| Compound | System | Method | Remark | Result |
|---|---|---|---|---|
| oxygen vacancy with incorporated hydrogen near the interface between amorphous Al2O3 and the amorphous In3GaZn2O8 beneath it | 0.4 Å into the amorphous Al2O3 from interface 2 | HISS | one site in one model; the passivant doesn't stay bonded at the defect; a nearby site is lower; a lower state of another sort isn't counted; includes a wider rearrangement of the stack; its depth differs with its charge; the same calculation in HSE06 missed its lab check | +3/+1 CTL referenced to the VBM of amorphous In3GaZn2O8 2.71 eV |
| an O vacancy near the interface of amorphous HfO2 on amorphous In3GaZn2O8 | 3.9 Å into the amorphous In3GaZn2O8 from interface 2, at a site bonded to 4 In | HISS | one site in one model; one charge is only metastable; the defect moves or rebonds away from this site; not converged with the cell's size; a lower structure may be missing; the same calculation in HSE06 missed its lab check | +2/+1 CTL referenced to the VBM of amorphous In3GaZn2O8 5.47 eV |